We ran r2SCAN on Si3Ge (P-4m2) with Al on 6.25% of the Ge sites (7.5×10²⁰ cm⁻³) (ordered alloy, periodic array of neutral dopants, at the undoped r2SCAN lattice, no spin-orbit coupling) (remark: not checked against measurements) and found that its valence band maximum relative to the Fermi level is 0.270 eV and its EC − EF is 0.800 eV.
When 2H-stacked WSe2 (P63/mmc) in which niobium substitutes for 3.12% of the tungsten atoms (impurity density 5.0×10²⁰ cm⁻³) (bulk layered compound, periodic impurities in the neutral charge state, lattice vectors from r2SCAN+rVV10 before doping, SOC off) is calculated with LAK on r2SCAN+rVV10 geometries (remark: not checked against measurements; the sampled k-points may miss some valleys), the VBM position above EF in the charged, jellium-compensated undoped cell with the same hole count is 0.265 eV.